{"compound": "wurtzite AlN", "system": "point defect C(N), charge +2, spin 1/2, about Cs symmetry, nucleus: Al with 3 N at 1.81 Å and 1 C at 2.00 Å, 2.0 Å from the atom with the most spin", "method": "DD-PBE0 on HSE06 geometries", "remark": "this charge is never the stable one; the ground state is unsure", "²⁷Al C_Q [MHz]": 18.6, "net spin within the atom's Voronoi cell [electrons]": -0.002}
{"compound": "sinoite (Si2N2O)", "system": "Va(O)-H(i) complex, charge -2, spin 1/2, about C1 symmetry, nucleus: Si with 1 O at 1.65 Å and 3 N at 1.69 to 1.76 Å, 3.4 Å from the atom with the most spin", "method": "r2SCAN on HSE06 geometries", "remark": "the isotropic part lacks core polarization", "isotropic ²⁹Si hyperfine parameter A_iso [MHz]": -41.3, "b(²⁹Si) (A∥ = a + 2b) [MHz]": -1.36}
{"compound": "Pca2₁ ZrO2 with 25% Sn on the cation sites", "system": "mechanically free, single Zr24Sn8O64 SQS, monodomain, long axis as 1, polarization as 3, sign of P taken from the fluorite reference", "method": "r2SCAN+rVV10", "remark": "not checked against measurements; uncertain, as one strain is very soft", "piezoelectric tensor component d33 [pm/V]": -9.5, "piezoelectric tensor component d31 [pm/V]": -32.2, "piezoelectric tensor component d32 [pm/V]": -0.7, "piezoelectric tensor component d15 [pm/V]": -14.5, "piezoelectric tensor component d24 [pm/V]": 3.5}
{"compound": "interstitial oxygen in amorphous indium gallium zinc oxide (In:Ga:Zn = 1:3:6)", "system": "site optimized at q = 0 to a peroxide unit, with Zn neighbors 1.96 and 1.98 Å from one O and 2.01 and 2.07 Å from the other", "method": "r2SCAN meta-GGA", "remark": "a learned potential made the glass; not checked against measurements, and a related check on crystals missed; the RPA puts such levels lower in energy; one site in one model; includes a lasting rearrangement of the glass", "transition level (0/2-) below E_c [eV]": 0.92}
{"compound": "polar orthorhombic (Pca21) HfO2", "system": "(101) film at -3% biaxial strain, lowest unconstrained path found for polarization reversal in 32 formula units", "method": "HSE06 on r2SCAN+rVV10 geometries", "remark": "the saddle is unconfirmed", "calculated bandgap energy (at the transition state) [eV]": 6.30}
{"compound": "gaseous Ta(CH3N(CH3)NH)F4", "method": "ωB97X-D3(BJ)", "μ_tot [D]": 6.47}
{"compound": "H-saturated Si(100)-(2×1) dimer surface, one H per dimer atom", "system": "reaction Si-H* + ZrCp(NMe2)3 → Si-Zr(C5H5)(NMe2)2* + HNMe2 (ligand exchange on a hydrogen-ended surface), surface supercell of 1.18 nm²", "method": "rev-vdW-DF2//r2SCAN+rVV10", "remark": "not checked against measurements; a lower path may exist", "transition-state energy relative to the adsorbed state [eV]": 0.55, "apparent activation energy (TS relative to the separated reactants) [eV]": -0.10, "reverse reaction barrier relative to the adsorbed product state [eV]": 0.44, "ΔE‡_overall, largest rise from any state to a subsequent one, desorption step included [eV]": 0.55}
{"compound": "amorphous InGaZnO4 with a low mass density of 4.75 g cm⁻³", "system": "O atom (bonded to 1 In, 1 Ga and 1 Zn at 1.85 to 2.16 Å), non-defective cell, melt-quench realization 2", "method": "HSE06 on r2SCAN geometries", "remark": "such values missed their lab check; a learned potential made the glass", "¹⁷O quadrupolar coupling constant C_Q [MHz]": 5.07}
{"compound": "amorphous In-Ga-Zn oxide (In:Ga:Zn = 1:2:1)", "system": "Ga atom (bonded to 4 O; 3.28 Å from the defect) at an O vacancy holding one H (charge -1; as H on metal; the missing O was bonded to 1 In, 2 Ga and 1 Zn; nearest metals Ga at 1.6 Å, In at 1.8 Å, Ga at 2.1 Å, Zn at 2.6 Å and Zn at 3.6 Å)", "method": "LAK on r2SCAN geometries", "remark": "such values missed their lab check; a learned potential made the glass; metals trap two of the electrons, and in HSE06 such forms are almost never as stable as charge +1", "⁷¹Ga quadrupole coupling C_Q (eQV_zz/h) [MHz]": -9.9}
{"compound": "bare (101) surface of anatase TiO2", "system": "ordered monolayer of the carboxylic acid C13H26O2 (R-COOH → RCOO* + H*, R = dodecyl, H* on a surface anion), Γ = 3.45 molecules nm⁻², 2/cell", "method": "BEEF-vdW on rev-vdW-DF2 geometries", "remark": "this kind of calculation missed its lab check; such changes were mostly too negative", "coating-induced work function change Δφ from the vacuum level shift under flat-band conditions [eV]": -1.07}
{"compound": "gas-phase reaction Sb(iBu)3 → SbH(iBu)2 + Me2C=CH2", "method": "PBE0-D3(BJ)", "magnitude of the imaginary frequency at the transition state [cm-1]": 1047, "interatomic distance between carbon and hydrogen in the transition state, for the bond that breaks [Å]": 1.394, "interatomic distance between antimony and carbon in the transition state, for the bond that breaks [Å]": 2.842, "internuclear distance of the partially formed Sb-H bond in the activated complex [Å]": 1.945}
{"compound": "bare (010) surface of NiSi (space group Pnma, b < a and b < c)", "system": "Cl atom (bonded to Si of the surface) of reacted MoCl5 (split into Cl4Mo (on Ni and Si) and Cl (on Si)), coverage = 0.89/nm2", "method": "r2SCAN on r2SCAN+rVV10 geometries", "remark": "the thin slab distorts; the surface is metastable, as it has a lower form; other products may be lower", "ground-state Bader charge of Cl [e]": -0.75, "Bader charge of Cl with the core hole (hole charge included) [e]": -0.07, "adsorbate Bader electron gain in the core-hole state (overstates charge transfer)": 0.47}
{"compound": "clean TiN(100)", "system": "surface Ti atom (bonded to 5 N, and to Cl of the adsorbate; level with the adsorbate-free surface's top heavy atom) beside the adsorbed product of the step SiMe3Cl → SiMe3* + Cl*, coverage = 0.86/nm2", "method": "r2SCAN+rVV10", "remark": "the product may have lower forms", "min. Ti-N bond distance [Å]": 2.10, "max. Ti-N bond distance [Å]": 2.17, "titanium–chlorine bond distance to the adsorbate [Å]": 2.39}
{"compound": "a-SiO2 (4.1 OH/nm²)", "system": "reaction OH* + tBuCOOH → O2CtBu* + H2O (tBuCOOH = pivalic acid), supercell area of 1.45 nm²", "method": "optB88-vdW//r2SCAN+rVV10", "remark": "r2SCAN+rVV10 missed its lab check on barriers; one patch of a glass that a learned potential made; the saddle covers only part of the step; the slab has a lower form", "ΔE‡ (from the adsorbed state) [eV]": 1.25, "apparent barrier (transition state vs. separated reactants) [eV]": -0.22}
{"compound": "amorphous In-Ga-Zn oxide (In:Ga:Zn = 2:1:3)", "system": "O atom (bonded to 2 In, 1 Ga and 1 Zn; 3.52 Å from the defect) at interstitial H (charge +1; as a hydroxyl; nearest metals Zn at 2.5 Å, Zn at 2.5 Å, In at 2.7 Å, Zn at 2.7 Å and In at 3.0 Å)", "method": "HSE06 on r2SCAN geometries", "remark": "such values missed their lab check; a learned potential made the glass", "¹⁷O quadrupolar coupling constant C_Q [MHz]": 2.83}
{"compound": "dissociation of adsorbed CH3N(CH2)CH3 into adsorbed CH3N(CH)CH3 and H on Ir(111)", "method": "optB88-vdW//rev-vdW-DF2", "remark": "not checked against measurements", "ΔE_rxn (species adsorbed separately) [eV]": -0.18}